Task: estimate the DFT (PBE) result for HfTiCN (R3m) (+3.6% [1-100] uniaxial strain, lateral dimensions fixed).
Answer: D(E) averaged from about 0.2 eV below to about 0.2 eV above E_F 0.324 states/eV per atom, average v_F 6.096 10⁵ m/s, strain-induced change in total energy 20.61 meV per atom and uniaxial stress (tension positive) 15.82 GPa